SiBr₄ on clean W(110), coverage 0.88 per nm², reacted: split into SiBr (on W) and 3 × Br (on W), 3 Br-Si bonds opened; r2SCAN+rVV10; minimum Si-W distance between adsorbate Si and surface W 2.42 Å; minimum Br-W distance between adsorbate Br and surface W 2.58 Å